DFT results

Within HSE06, Ba2InSi3 (Cm) is found to have an electronic density of states near the Fermi level (within about 0.2 eV) of 0.266 states/eV per atom.
hexagonal CuLaTe (P-6m2) (cell parameters taken from LaPdTe) was studied in LDA, where its electronic density of states near the Fermi level (within about 0.2 eV) equals 0.304 states/eV per atom and its average Fermi velocity equals 3.340 10⁵ m/s.
Within HSE06, orthorhombic MgYLa2 (Pmmm) is found to have an electronic density of states near the Fermi level (within about 0.2 eV) of 0.814 states/eV per atom and an average Fermi velocity of 3.584 10⁵ m/s.
hexagonal VNbCN (P-6m2) was studied in optB88-vdW, where its electronic density of states near the Fermi level (within about 0.2 eV) equals 0.608 states/eV per atom, its spin polarization around the Fermi energy equals 25.07 % and its maximum atom-resolved spin moment equals 0.479 μ_B.
Within HSE12s+SOC, trigonal WTa3Ti2C3 (P3m1) is found to have an electronic density of states near the Fermi level (within about 0.2 eV) of 0.452 states/eV per atom.
Within AM05, NiAs-type scandium monotelluride (P6_3/mmc) (uniaxial [1-100] strain of +2%) is found to have an electronic density of states near the Fermi level (within about 0.2 eV) of 0.864 states/eV per atom.
Within PBEsol, tetragonal PdTi2Si2 (P4/mbm) is found to have an electronic density of states near the Fermi level (within about 0.2 eV) of 0.523 states/eV per atom, a Voigt–Reuss–Hill shear modulus of 103.6 GPa, a VRH Young's modulus of 258.2 GPa, a second-order elastic constant C11 of 305.9 GPa, a second-order elastic constant C12 of 111.3 GPa and a second-order elastic constant C13 of 118.3 GPa.
Within PBEsol, orthorhombic Ru2WNbTa2 (Cmmm) is found to have an electronic density of states near the Fermi level (within about 0.2 eV) of 0.712 states/eV per atom, a Voigt–Reuss–Hill shear modulus of 105.1 GPa, a VRH Young's modulus of 278.8 GPa, a Poisson's ratio νH in the Hill approximation of 0.326, a polycrystalline longitudinal sound velocity of 5.258 km s⁻¹ and a polycrystalline transverse sound velocity of 2.672 km s⁻¹.
Within PBEsol, rhombohedral NiCoIn2Sb2 (R3m) is found to have an electronic density of states near the Fermi level (within about 0.2 eV) of 0.359 states/eV per atom, a Voigt–Reuss–Hill shear modulus of 43.24 GPa, a VRH Young's modulus of 113.6 GPa, a second-order elastic constant C11 of 156.8 GPa, a second-order elastic constant C12 of 72.03 GPa and a second-order elastic constant C13 of 76.17 GPa.
Within r2SCAN, monoclinic Pb2Si3C3 (Pm) is found to have an electronic density of states near the Fermi level (within about 0.2 eV) of 0.274 states/eV per atom.
Within HISS+SOC, cubic ZnHf3N (Pm-3m) is found to have an electronic density of states near the Fermi level (within about 0.2 eV) of 0.433 states/eV per atom.
Within PBEsol, Fe2CoIr6 (P-31m) (+4.5% biaxial strain in the (0001) plane, other dimensions held) is found to have an electronic density of states near the Fermi level (within about 0.2 eV) of 1.073 states/eV per atom, a spin polarization around the Fermi energy of -10.67 %, a maximum atom-resolved spin moment of 2.780 μ_B, a ΔE vs. the undeformed cell of 113.8 meV per atom and a direction-averaged in-plane stress σip (positive for tension) of 27.09 GPa.
Within AM05, tetragonal Pd5ScAs (P4/mmm) is found to have an electronic density of states near the Fermi level (within about 0.2 eV) of 0.223 states/eV per atom.
Within PBEsol, tetragonal Rh3TiY2 (P4/mmm) (cell parameters taken from Sc2TiRh3) is found to have an electronic density of states near the Fermi level (within about 0.2 eV) of 0.688 states/eV per atom, a ħω_p (directional average) of 4.556 eV, an in-plane Drude plasma frequency of 4.366 eV, an intraband plasma frequency ωp (E ∥ c) of 4.912 eV, a direction-averaged resistivity scaling figure of merit (ρ0λ) of 10.10 10⁻¹⁶ Ω m² and a basal-plane ρλ of 10.84 10⁻¹⁶ Ω m².
tetragonal MnKSe2 (I-4m2) was studied in SCAN, where its electronic density of states near the Fermi level (within about 0.2 eV) equals 0.387 states/eV per atom, its average Fermi velocity equals 3.682 10⁵ m/s, its spin polarization around the Fermi energy equals 100 % and its maximum atom-resolved spin moment equals 4.068 μ_B.
Within rSCAN, tetragonal Ti2AgAs3 (P-4m2) is found to have an electronic density of states near the Fermi level (within about 0.2 eV) of 0.470 states/eV per atom.
Within HSE06, hexagonal RhHfP (P-62m) is found to have an electronic density of states near the Fermi level (within about 0.2 eV) of 0.268 states/eV per atom.
tetragonal Co3TaTi4 (P4/mmm) (uniaxial [110] strain of +0.8%) was studied in r2SCAN, where its electronic density of states near the Fermi level (within about 0.2 eV) equals 0.966 states/eV per atom, its ΔE vs. the undeformed cell equals 0.357 meV per atom and its uniaxial stress σ (positive in tension) equals 1.206 GPa.
Within PBEsol, tetragonal Fe2MnTi3 (P4/mmm) (pressurized to 4 GPa) is found to have an electronic density of states near the Fermi level (within about 0.2 eV) of 0.609 states/eV per atom, a spin polarization around the Fermi energy of -24.88 % and a maximum atom-resolved spin moment of 0.358 μ_B.
Within r2SCAN, tetragonal Ni2PdCo (P4/mmm) is found to have an electronic density of states near the Fermi level (within about 0.2 eV) of 1.217 states/eV per atom, an average Fermi velocity of 2.834 10⁵ m/s, a spin polarization around the Fermi energy of -76.34 % and a maximum atom-resolved spin moment of 2.163 μ_B.
Within HISS, tetragonal ZnPd6Hf (P4/mmm) is found to have an electronic density of states near the Fermi level (within about 0.2 eV) of 0.355 states/eV per atom.
Within optB86b-vdW, CrB-type niobium monoboride is found to have an electronic density of states near the Fermi level (within about 0.2 eV) of 0.239 states/eV per atom and an average Fermi velocity of 5.941 10⁵ m/s.
HfZr2 (P6/mmm) (-0.5% biaxial strain in the (0001) plane) was studied in HSE03, where its electronic density of states near the Fermi level (within about 0.2 eV) equals 0.567 states/eV per atom, its average Fermi velocity equals 3.675 10⁵ m/s, its ΔE vs. the undeformed cell equals 0.845 meV per atom and its direction-averaged in-plane stress σip (positive for tension) equals -1.238 GPa.
In2GaAsP2 (Cm) was studied in PBEsol+D3(BJ), where its electronic density of states near the Fermi level (within about 0.2 eV) equals 0.247 states/eV per atom.
rhombohedral AlCu2Ca (R-3m) was studied in rev-vdW-DF2, where its electronic density of states near the Fermi level (within about 0.2 eV) equals 0.444 states/eV per atom and its average Fermi velocity equals 7.330 10⁵ m/s.
tetragonal ZrMg3 (P4/mmm) was studied in HSE06, where its electronic density of states near the Fermi level (within about 0.2 eV) equals 0.468 states/eV per atom and its average Fermi velocity equals 6.599 10⁵ m/s.
Within r2SCAN, La2NiP2 (I4/mmm) (+3% biaxial strain in the (100) plane) is found to have an electronic density of states near the Fermi level (within about 0.2 eV) of 0.267 states/eV per atom, a ΔE vs. the undeformed cell of 17.27 meV per atom and a direction-averaged in-plane stress σip (positive for tension) of 3.599 GPa.
Fe7Pd (Im-3m) was studied in PBEsol+SOC, where its electronic density of states near the Fermi level (within about 0.2 eV) equals 0.698 states/eV per atom, its maximum atom-resolved spin moment equals 2.692 μ_B and its magnitude of the largest atomic orbital magnetic moment equals 0.056 μ_B.
Within HSE06, orthorhombic MoNb2TaP4 (Pmm2) is found to have an electronic density of states near the Fermi level (within about 0.2 eV) of 0.260 states/eV per atom.
Within HSE06+D3(BJ), monoclinic MoVS4 (Pm) (cell parameters taken from ZrMoS4) is found to have an electronic density of states near the Fermi level (within about 0.2 eV) of 0.256 states/eV per atom.
tetragonal Ru2WV3 (P4/mmm) was studied in r2SCAN+SOC, where its electronic density of states near the Fermi level (within about 0.2 eV) equals 0.935 states/eV per atom.
orthorhombic WNb (Cmmm) was studied in BLYP, where its electronic density of states near the Fermi level (within about 0.2 eV) equals 0.652 states/eV per atom and its average Fermi velocity equals 7.344 10⁵ m/s.